DFT results

Calculations on AgSnY [P6$_{3}$mc] with GGA-PBEsol yield an E$_{form}$ of -0.68 eV/atom.